{"formula": "ZnInPS(11-20) slab", "sg": "R3m", "case": "8.0 Å film", "xc": "r2SCAN+D3(BJ)", "specific surface energy [J/m^2]": 0.69}
{"formula": "Ti3MoC4(100) slab", "sg": "I4/mmm", "case": "10.7 Å film", "xc": "PET-OMat-S (machine-learned potential)", "specific surface energy [J/m^2]": 1.36}
{"formula": "Pt3AuZn4(110) slab", "sg": "P4/mmm", "case": "10.1 Å film", "xc": "r2SCAN+SOC", "remark": "doubtful: it includes the strain energy of another functional's geometry", "specific surface energy [J/m^2]": 1.61}
{"formula": "Sc2NiIn2Sn4(100) slab", "sg": "Cmmm", "case": "8.5 Å film", "xc": "PBEsol", "specific surface energy [J/m^2]": 1.03}